Calculated properties

PBE0-D3(BJ)/SMD//B3LYP-D4 gives the silicon nitride wet-etch step in which two HF molecules cleave the Si-N bond of the model cluster Si(OH)2F-NHSiH3 in water (associative mechanism, 3 additional explicit waters, preformed etchant complex at 1 mol/L) (remark: this method missed its lab check; ωB97M-V's Si-N barriers are far below those from measured etch rates) a Gibbs energy barrier at 25 °C (largest rise from the reactants or any minimum reached first) of 46.8 kJ/mol and a log10 of the Eyring rate per bond in s⁻¹ (25 °C, 1 mol/L of preassociated etchant) of 4.6.